- interstitial C at the asymmetric 40.5° grain boundary (5 -14 3)/(-5 -13 6) (Σ23) in bcc Mo, site ranked 2 of 82 from the most stable by a learned potential, 0.66 solute atoms per nm²: r2SCAN meta-GGA minimum C-Mo internuclear distance 2.14 Å, Bader charge of the C solute -1.50 e, Voronoi atomic volume at the carbon solute 10.1 Å³